formula, symmetry, system, method, result, measured
Ni2ZnGe, Fm-3m, -, OFR2, formation energy -0.2 eV per atom, -
rhombohedral Sb2Te3, R-3m, -, r²SCAN+rVV10, crystal density 6.33 g cm⁻³; energy relative to competing phases -36 meV per atom; atomization energy per atom 2.75 eV per atom, "density 6.57 g/cm³, cohesive energy 2.53 eV per atom (heats of formation)"
B₄O₉Zn₃, "Cmm2, #35", -, HSE, calculated direct band gap 5.83 eV; crystal density 4.95 g cm⁻³; energy relative to competing phases 114 meV per atom, B4O9Zn3 (amorphous): density 3.64 g/cm³ (298 K)
(H3O)LiSO4, Pna21, -, an optimally tuned hybrid, calculated energy band gap 10.5 eV, -
As₂Ca₁₅Mg₆S₁₂Sb₄, "C2/m, #12", -, r²SCAN+rVV10, atomic volume 24 Å³/atom, -
CsS₃Se₃, "P1̄, #2", -, HSE, calculated energy band gap 2.1 eV, -
Mn4MoN5, I4/m, -, r²SCAN, atomic volume 9 Å³/atom, -
CaGa₂Li₂Rh₂, "R3̄m, #166", -, r²SCAN+rVV10, net magnetization 0.0 μB per atom, -
Ba₂GaO₆Sb, "Fm3̄m, #225", -, HSE, net magnetization 0.0 μB per atom, -
orthorhombic CrO₄V, "Cmcm, #63", -, r²SCAN+U, formation energy -2.4 eV per atom, -
Mg₂O₆ScTa, "R3, #146", -, HSE, calculated energy band gap 6.1 eV, -
Sb₃Te₆Y, "P2₁/m, #11", -, r²SCAN+rVV10, shear modulus of elasticity 12 GPa; Young's modulus of elasticity 32 GPa, -
N₃Y₂Zr, "P6₃/mmc, #194", (101̄2) slab, r²SCAN, workfunction 3.0 eV, -
HfLi₂MgN₄Zr, "P2/c, #13", "neutral point defect Vac_N, N-rich limit", r²SCAN, formation enthalpy 4.2 eV, -
InRbSe₄Y₂, "P2/m, #10", -, r²SCAN+rVV10, net magnetization 0.0 μB per atom, -
BCa₂Pd₆, "Fm3̄m, #225", -, GGA-PBEsol, crystal density 8.68 g cm⁻³; energy relative to competing phases -87 meV per atom; total density of states (TDOS) at E_F 0.21 per eV per atom, -